3C-SiC, substitutional Ca on the C site (CaC), q = +2, Ca relaxed off-site, no electron–phonon scattering, defect density 1e20 cm⁻³, T = 300 K, relaxation time approximation; r²SCAN + T-matrix and Boltzmann transport (remark: this method missed its lab check on dopants that give free carriers; the defect's scattering is probably a little low; may not be converged in the phonon mesh); phonon frequency at 50% cumulative lattice thermal conductivity 1.9 THz; phonon mean free path at 50% cumulative thermal conductivity 4200 nm